Calculated properties

formula	space group	case	functional	remark	density of states within about 0.2 eV of the Fermi level [states/eV per atom]
calcium silver phosphide (CaAg4P2)	P42/mnm	(001) facet, film 8.2 angstroms in thickness	DFT (r2SCAN)	-	0.303
scandium gallium nitride (Sc6Ga2N)	Fm-3m	(111) facet, film 10.0 angstroms in thickness	HSEsol	-	0.682
TaNbMoMn intermetallic	P4mm	(110) facet, film 8.8 angstroms in thickness	hybrid DFT (HSE06)	doubtful: the cells may be in different spin or electronic states, so their differences needn't come from the stated change	0.585
Sc4RuCo	I422	(100) surface, 9.4 Å film	hybrid DFT (HSE06)	-	0.623